DFT results

compound	symmetry	method	calculated band gap [eV]
GaS2	P-1	DSH	2.73